Simulation summary

* ThCr2Si2-type LaCo2P2: r2SCAN meta-GGA computed Eg 0.0 eV; vs observed: band gap 0 eV (a metal, no gap)
* cubic SrSnO3 [Pm-3m]: rev-vdW-DF2 computed Eg 0.7 eV; vs observed: SrSnO3 (Pnma): band gap 3.93 eV
* alpha-MoTe2, biaxially strained by +2% in the (0001) plane, cell otherwise fixed: r2SCAN+rVV10 computed Eg 0.8 eV; vs observed: unstrained MoTe2 (2H, P63/mmc): band gap 1.0 eV (indirect, bulk)
* Al3As2P [P3m1]: HSE06 hybrid DFT computed Eg 2.1 eV
* La2Ir2Ga3Sb3 [#8], +1% isotropic strain within the (001) plane: rSCAN computed Eg 0.0 eV
* SnSi2O6 [C222]: HSE06@PBE computed Eg 5.1 eV
* La2TaNbO8 [P2]: AM05 computed Eg 3.4 eV
* trigonal Se, biaxially strained by -3.6% in the (10-10) plane, cell otherwise fixed: vdW-DF-cx computed Eg 0.2 eV; vs observed: unstrained Se (P3121): band gap 1.8 eV (298 K)